When the reaction [C6H4N3]* + Ru(tmm)(CO)3 → [C6H4N3]Ru(tmm)(CO)2* + CO (Ru(tmm)(CO)3 = tricarbonyl(trimethylenemethane)ruthenium) at a full inhibitor layer of benzotriazole (bound by benzotriazole + NH2* → C6H4N3* + NH3; 3.4 per nm²) on amorphous Si$_{3}$N$_{4}$ film surface with NH$_{2}$ and NH site densities of 4.3 and 4.3 nm⁻², respectively (1.16 nm² cell) is calculated with HSE06-D3(BJ)//r2SCAN+rVV10 (remark: not checked against measurements; from a constrained structure, not a true saddle; its edge-sharing tetrahedra may be unusually reactive; one patch of a glass that a learned potential made; the slab has a lower form), the ΔE$_{TS}$ (vs. separated reactants) is 3.68 eV and the activation barrier from the adsorbed state is 4.31 eV.

When the reaction GeH4(g) + Cl* → H* + GeH3Cl(g) (exchange with a surface group; the two bonds swap partners) at a surface Si atom on Cl-covered Si(001)-2×1, strained by −3.0% in its plane (2.22 nm² cell) is calculated with RPBE//r2SCAN+rVV10 (remark: not checked against measurements), the ΔE$_{ads}$ before reaction (negative if bound) is 0.07 eV, the reaction energy from separated reactants to separated products is -0.05 eV and the E$_{rxn}$ with the gaseous product still adsorbed, relative to the separated reactants is 1.25 eV.

When a cluster of 5 ruthenium atoms on the otherwise adsorbate-free (110) face of rutile TiO$_{2}$ (lowest heaped or upright form) is calculated with r2SCAN+rVV10 (remark: depends on the slab's thickness), the shortest Ru-Ru internuclear distance in the cluster is 2.25 angstrom, the distance to the nearest surface O atom is 2.04 angstrom, the cluster charge by Bader (QTAIM) partitioning is 1.15 e, the m$_{s}$ of the cluster (Hirshfeld, net) is 4.1 μB and the adhesion energy of the cluster to the support, without cluster relaxation energy (positive = attractive) is 7.26 eV.

When interstitial H in zinc-blende InAs in F-43m (charge +1) is calculated with HSE06, the nearest-neighbor H–As distance is 1.53 angstrom, the nearest-neighbor H–In distance is 2.13 angstrom and the interatomic distance r between H and its 2nd–4th closest In atoms is 3.33 angstrom.